With CCSD(T)//ωB97X-D3(BJ), we obtain for SiH2Cl2 + HN(CH3)2 → SiHCl2N(CH3)2 + H2 (gas-phase protonolysis) (remark: the same calculation in ωB97M-V missed its lab check on activation energies) an activation enthalpy at 298 K (from separated reactants, singlet path) of 118.8 kJ/mol.

Calculations on the gas-phase reaction Hf(OEt)4 → Hf(OH)(OEt)3 + C2H4 with PBE0-D3(BJ) (remark: not checked against measurements) yield an activation enthalpy at 298 K (one step) of 271.2 kJ/mol and an activation entropy at 298 K and 1 bar (one step) of -2 J/(mol K).